DFT results

* carborundum (SiC) (space group #186), lithium interstitial at the 30-degree C-core basal-plane Shockley partial, 4H polytype, Burgers vector 1/3⟨1-100⟩, line along ⟨11-20⟩, glide plane (0001), core structure: glide set, with its core atoms paired along the line, one defect per 12.3 Å of line: HSE06 on r²SCAN geometries (remark: not checked against measurements) most stable charge state at the dislocation core with the Fermi level at mid-gap 1 e, thermodynamically stable defect charge state in bulk, midgap Fermi level 1 e, +1/-1 charge-state transition energy at the dislocation core, referenced to the bulk valence band edge 1.69 eV
* C (space group Fd-3m), O on C's site at the Lomer edge dislocation, Burgers vector 1/2⟨110⟩, line along ⟨110⟩, glide plane (001), core structure: 5/7 ring, one defect per 10.1 Å of line: HSE06 on r²SCAN geometries (remark: not checked against measurements; the crystal between the cell's cores is strongly sheared) most stable charge state at the dislocation core with the Fermi level at mid-gap 0.00 e, thermodynamically stable defect charge state in bulk, midgap Fermi level 0.00 e, +2/+1 charge-state transition energy at the dislocation core, referenced to the bulk valence band edge 0.34 eV, +1/0 charge-state transition energy at the dislocation core, referenced to the bulk valence band edge 0.78 eV, 0/-1 charge-state transition energy at the dislocation core, referenced to the bulk valence band edge 3.31 eV, -1/-2 charge-state transition energy at the dislocation core, referenced to the bulk valence band edge 4.00 eV